Simulation summary

| compound | case | functional | remark | log10(k_Eyring/s⁻¹) per bond at 80 °C with 1 mol/L etchant |
|---|---|---|---|---|
| aqueous WO₂(OH)-OWO₂OH + H₂O₂ reaction (W–O cleaved, etchant O–O bond preserved, WO₃ cluster model) | 3 additional explicit H₂O, etchant at 1 mol L⁻¹, path starting with binding of the new group at the metal center | LC-ωPBE-D3(BJ)/SMD//B3LYP-D4 | this method missed its lab check; the change with temperature is unreliable; the metal has fewer neighbors than in many solids, so may react far more easily than its film; the metal may hold too few waters; ωB97M-V's barriers on metals are below measured ones; forms with a further bridge, which can be much lower, were left out | 4.5 |